{"compound": "Sn3S4", "space_group": "C2/m", "method": "r2SCAN+rVV10", "energy of a vacancy of S in a face [eV]": 0.96}
{"compound": "lead sulfide (PbS3)", "space_group": "Aea2", "system": "element: S", "method": "r2SCAN+rVV10", "energy of a vacancy of S in a face [eV]": 0.11}